An O atom (neighbours Ga at 1.93 Å (which has 5 O), Zn at 2.09 Å (4 O), Zn at 2.09 Å (4 O), In at 2.17 Å (6 O)) in amorphous InGaZnO4 of low density (4.75 g/cm³) (defect-free, quenched sample 7, 1 eV broadening, energy scale calibrated to ZnO's measured peak) was studied in LAK with a full core hole on r2SCAN geometries (remark: not checked against measurements; a learned potential made the glass), where its O K-edge XANES peak height (absolute cross section, peak 1 of 3) equals 1.09 Mb, its O K-edge XAS peak cross-section (peak 2 of 3) equals 0.68 Mb and its σ<sub>peak</sub> (O K-edge XAS, peak 3 of 3) equals 0.45 Mb.
Within r2SCAN meta-GGA, diffusion of the pair of substitutional B and a vacancy on Si sites along the (114)[1-10] symmetric tilt grain boundary in C11b WSi2 (remark: not checked against measurements) is found to have a ΔE<sub>m</sub> ([1-10]) of 1.24 eV, a ΔE<sub>m</sub> ([22-1]) of 2.60 eV, a minimum migration barrier over directions, relative to the bulk value of 0.54 eV and a migration barrier in the easiest direction minus the bulk's, plus the segregation energy of -2.43 eV.
perovskite SrTiO3 with 4 Ca for Sr and 4 Hf for Ti in 8 formula units (one quasi-random cell, stress-free, space group P1, pseudocubic axes a ≤ b ≤ c, single domain at 0 K and fixed strain) was studied in DFT (PBEsol) (remark: the same calculation in r2SCAN+rVV10 missed its lab check; the perovskite cell's tilts and polarity may come from its cation order; the cell is polar, so this may be a frozen ferroelectric's response; omits the quantum motion that keeps real SrTiO3 non-polar), where its lowest principal static k-value equals 47.1, its intermediate principal static dielectric constant equals 53.1 and its static relative permittivity ε<sub>r</sub> (maximum principal value) equals 79.8.
The point defect H<sub>i</sub> in alpha-stannous oxide in P4/nmm, tetragonal (charge +1, C1 but nearly Cs symmetry, local vibrational mode: the 3rd highest of 3, a bend or wag of H across its bond to O) was studied in RPBE at r2SCAN's lattice (remark: the structure may be metastable in r2SCAN), where its harmonic vibrational wavenumber equals 763 cm-1.
Within optB86b-vdW on r2SCAN geometries, vacancy-assisted zinc migration in niobium(IV) carbide in Fm-3m, cubic (on Nb's site, paired with a vacancy of Nb) (remark: not checked against measurements; activation energies built on it missed their lab check) is found to have an activation energy for migration in three dimensions of 4.35 eV and a maximum saddle-point energy of the dopant-moving jumps, with the lowest dopant–vacancy pair as zero of 0.71 eV.
An O atom (bonded to 3 In and 1 Zn; 2.85 Å from the defect) at interstitial H (charge -1; as a hydroxyl; nearest metals In at 2.4 Å, In at 2.5 Å, Zn at 2.6 Å, In at 2.7 Å and In at 2.8 Å) in amorphous indium-zinc oxide (2:1 In:Zn) was studied in r2SCAN meta-GGA (remark: not checked against measurements; a learned potential made the glass; it may ionize in a larger cell; metals trap two of the electrons, and in HSE06 such forms are almost never as stable as charge +1; includes a lasting rearrangement of the glass; without the cell's charged background, about 0.2 eV higher per unit of positive charge; with the core hole its sign may differ), where its O 1s XPS binding energy shift (initial-state approximation) referenced to the mean of all O sites in the defect-free film equals 0.50 eV and its change in the atom's initial-state O 1s binding energy on introducing the defect equals 0.01 eV.
the gas-phase dissociation PdH(hfac) → Pd(hfac) + H (hfac: hexafluoroacetylacetonato) was studied in B2GP-PLYP-D3(BJ)//ωB97X-D3(BJ) (remark: not checked against measurements), where its dissociation energy at 0 K equals 2.11 eV.
the decomposition SiBr<sub>2</sub>CH<sub>3</sub>* → CH<sub>3</sub>* + SiBr<sub>2</sub>* on MoSi<sub>2</sub>(110) (tetragonal, Mo/Si-terminated) was studied in RPBE//rev-vdW-DF2 (remark: not checked against measurements), where its ΔE<sub>r</sub> (each adsorbed species calculated separately) equals 0.68 eV.
Within RPBE at r2SCAN's lattice, the point defect Na<sub>Ga</sub> in wurtzite gallium(III) nitride (charge 0, Cs but nearly C3v symmetry, local vibrational mode: the 3rd highest of 4, in a phonon gap) (remark: its lab check passed, but had no case like this) is found to have a harmonic vibrational wavenumber of 489 cm-1.
An O atom (neighbours In at 1.99 Å (which has 4 O), In at 2.02 Å (5 O), Ga at 2.05 Å (5 O); 2.85 Å from the defect) at an O vacancy (charge +2; the missing O was bonded to 1 In and 2 Ga; nearest metals Ga at 2.4 Å, In at 2.5 Å, Ga at 2.5 Å, In at 3.1 Å and Ga at 3.6 Å) in amorphous indium-gallium oxide (1:2 In:Ga) (1 eV broadening, energy scale calibrated to ZnO's measured peak) was studied in r2SCAN with a full core hole (remark: not checked against measurements; a learned potential made the glass; includes a lasting rearrangement of the glass), where its O K-edge XANES peak height (absolute cross section, peak 1 of 5) equals 0.69 Mb, its O K-edge XAS peak cross-section (peak 2 of 5) equals 0.59 Mb, its σ<sub>peak</sub> (O K-edge XAS, peak 3 of 5) equals 0.59 Mb, its σ<sub>peak</sub> (O K-edge, peak 4 of 5) equals 0.63 Mb and its σ<sub>peak</sub> (O K-edge, peak 5 of 5) equals 0.64 Mb.
Within PBEsol on r2SCAN+rVV10 geometries, a short-circuited Pd(001)/wurtzite AlN(0001)/Pd(001) capacitor (8 cation planes thick, fcc Pd strained to fit the film, abrupt single-domain model) (remark: not checked against measurements) is found to have an out-of-plane E-field in the film (negative if depolarizing) of -2.6 MV/cm.
Within r2SCAN on HSE06 geometries, the (N<sub>O</sub> + H<sub>i</sub>) complex in o-hafnium dioxide in Pca2<sub>1</sub>, orthorhombic (charge -1, spin 1/2, on the O site with 3 Hf at a mean 2.10 Å, about C1 symmetry, nucleus: O with 1 H at 2.00 Å and 4 Hf at 2.12 to 2.24 Å, 2.21 Å from the atom with the most spin) (remark: this charge is never the stable one; the electron may be partly the host's own; the sign means little, as η is near 1) is found to have a ¹⁷O C<sub>Q</sub> of 1.09 MHz.
Co on Ga's site in β-Ga2O3 in C2/m (on the Ga site with 6 O neighbours at a mean 2.00 Å, net spin 1 μB at charge +1 and 0 μB at charge 0) was studied in r2SCAN meta-GGA (remark: the spin is unsure; a lower electronic state was found), where its mass-weighted atomic displacement between the relaxed +1 and 0 charge states equals 1.04 amu^½ Å and its maximum ionic displacement between the +1 and 0 charge states equals 0.05 Å.
Within r2SCAN+rVV10, H-terminated 4H-SiC(000-1) (one H per top C) with 3.1 H per nm² replaced by I (0.98 nm² cell) (remark: from a provisional projection; on the hexagonally stacked one of this polytype's two terraces) is found to have a pre-modification mean ICOHP of the back bonds to Si that survive, at surface C that becomes bonded to 1 added I of -7.27 eV and a back-bond strength as mean ICOHP after modification, intact C–Si bonds of surface C bonded to 1 added I of -7.28 eV.
CH3CH2CCHCHCHCH adsorbed on Co/Si-terminated CoSi2(110) was studied in rev-vdW-DF2 (remark: this method missed its lab check), where its reaction energy of formation from gaseous CH<sub>4</sub> and gaseous H<sub>2</sub> equals 6.07 eV.
Within one-shot HSE06 on r2SCAN+rVV10 orbitals and geometries, a free-standing (10-10) film of 4 cation layers cut from hexagonal (P-3m1) La2O3 (indexed on a 3.9 × 3.9 × 6.1 Å cell, 2×1 cell, with 2 H2O taken up on each face per 48 Å² cell) (remark: this method missed its lab check; sensitive to the arrangement of H; the k-mesh can miss a band edge) is found to have an ionization energy (IE) from the bulk VBM to the higher of the two faces' vacuum levels of 6.29 eV and an IE from the bulk valence band edge (lower-E<sub>vac</sub> face) of 6.07 eV.
The band of the bend of CH bonded to two C and Mg (the 3rd highest in wavenumber of 4 such; 2 modes per cell) at the reacting site after the step O-SiMe3* + MgCp2 → O-Mg(C5H5)* + Si(C5H5)Me3 (earlier: SiMe3(NMe2) binds at O-H and loses NMe2 as HNMe2) on α-cristobalite SiO<sub>2</sub>(101) slab bearing 4.9 single silanols (≡Si-OH) per square nanometer of surface (1.6 nm² cell) was studied in r2SCAN+rVV10 (remark: not checked against measurements; the product may have lower forms), where its IR intensity per cell from the dynamic dipole normal to the surface equals 4.3 km/mol.
amorphous Al<sub>2</sub>SiO<sub>5</sub> with one added Ni atom (charge +1, Fermi level at mid-gap, mean over cells' lowest sites) was studied in HSE06 on r2SCAN geometries (remark: not checked against measurements; a learned potential made the glass), where its dissolution energy with respect to a free Ni atom equals -2.90 eV.
Within r2SCAN meta-GGA, the (P<sub>Si</sub> + V<sub>Si</sub>) complex in zircon (ZrSiO<sub>4</sub>) (charge -3, Cs symmetry) is found to have a mean P–O distance (defect P to 4 O neighbours) of 1.535 Å and a net spin magnetic moment of 0 Bohr magnetons.
An O atom (bonded to 3 Ga; to 2 Ga without the defect; 2.74 Å from the defect) at an O vacancy holding one H (charge +1; as H on metal; the missing O was bonded to 3 Ga; nearest metals Ga at 1.7 Å, Ga at 1.9 Å, Ga at 2.4 Å, Ga at 3.6 Å and Ga at 3.8 Å) in amorphous In-Ga-Zn-O (In:Ga:Zn = 1:4:1) was studied in r2SCAN meta-GGA (remark: not checked against measurements; a learned potential made the glass; without the cell's charged background, about 0.2 eV higher per unit of positive charge; with the core hole its sign may differ), where its O 1s XPS binding energy shift (initial-state approximation) referenced to the mean of all O sites in the defect-free film equals 0.35 eV and its change in the atom's initial-state O 1s binding energy on introducing the defect equals 0.47 eV.
Within PBEsol ΔSCF on r2SCAN+rVV10 geometries, a surface Al atom (bonded to 3 N, and to Cl of the adsorbate; level with the adsorbate-free surface's top heavy atom; Al-N 1.84 to 1.95 Å, Al-adsorbate Cl 2.20 Å; one of 2 alike) beside intact adsorbed TaCl5 on clean (10-10) surface of AlN (coverage 1.08 per nm²) (remark: its lab check passed, but had no case like this; partly dissociated, with a bond stretched by over 18%; its calibration, in a metal, may not carry over; at best metastable, as a reacted form is lower) is found to have an Al 2p3/2 binding energy (referenced to the vacuum level of the adsorbate-free surface, calibrated to one measured line) of 78.54 eV.
Within RPBE//rev-vdW-DF2, the reaction Ru(C2H5)Cp(CO)2* → RuCp(CO)2* + C2H5* on Ru(10-15) precovered with 11.8 H per nm² (1.69 nm² cell) (remark: the reactant is unbound in this method, so this means little) is found to have a barrier height from the adsorbed reactant to the transition state of 0.50 eV.
Pr-substituted Pbca HfO<sub>2</sub> (antipolar orthorhombic), Pr/(all cations) = 6.25%, compensating O vacancy site fraction = 1.56% (stress-free, one quasi-random Hf30Pr2O63 cell) was studied in r2SCAN+rVV10, where its mean net Bader charge of Pr equals 2.23 e, its mean net Bader charge of Hf equals 2.73 e and its mean net Bader charge of O equals -1.37 e.
the reaction Al(N(CH3)2)3* → Al(N(CH3)2)2* + N(CH3)2* on Al/Ni-terminated NiAl(110) precovered with 3.0 (Cp) per nm² (1.64 nm² cell) was studied in harmonic transition-state theory on RPBE//rev-vdW-DF2 (remark: the layer rearranges into a higher form than its reference, and a lower one may exist; may be too fast, as any rise to the separated fragments isn't counted), where its common logarithm of the reaction probability per surface collision from the gas phase at 300 °C, layer blocking not included equals -29.1.